Computed values

compound; system; theory; remark; result
the gas-phase silylation SiCl(CH3)3 + Si2H6 → CH3SiCl(CH3)SiH3 + SiH3CH3; -; ωB97X-D3(BJ); -; "Si-Si distance (new bond in the first product) 2.33 Å; Si-Si Mayer bond order (new bond in the first product) 0.93; Hirshfeld charge of the reaction-site Si atom in the first product 0.29 e; interatomic distance R(Si-C) of the newly created bond in the second product 1.87 Å; Mayer bond order of the new Si-C bond in the second product 1.10; Hirshfeld charge of the silicon atom in the second product 0.31 e"
Si0.5Ge0.5(100)-(2×1), initially with one H on each dimer atom, in which 0.8 H per nm² have been swapped for Br; removal of one surface atom as SiBr(g), surface unit cell of 1.23 nm²; HSE06//r²SCAN+rVV10; "not checked against measurements; an upper bound; one random arrangement of the alloy"; ΔE_removal at the most favorable site found, with any ligands drawn from the surface 6.02 eV